Compound & System & Functional & Remark & Result \\
\hline
clean CoSi$_2$(111) with the surface stacking sequence Si/Co/Si & Zr atom (bonded to 3 N and C, and to 3 Co of the surface) of intact adsorbed ZrCp(NMe2)3, coverage 0.91 per nm² & r²SCAN on r²SCAN+rVV10 geometries & partly dissociated, with a bond stretched by over 18% & ground-state Bader charge of Zr 2.04 e; q$_{Bader}$(Zr) with the core hole (hole charge included) 1.67 e; adsorbate's uptake of Bader electrons in response to core ionisation (overstates the charge transfer) 1.14 \\
Zr_Ta in a-TaB$_2$ & mean over sites & DFT (r2SCAN) & a learned potential made the glass & Bader charge on the Zr atom 1.63 e; volume assigned to zirconium by Bader partitioning of the charge density 11.6 Å^3; magnetic moment per Zr atom 0 Bohr magnetons; distance between Zr and the closest atom 2.29 angstrom \\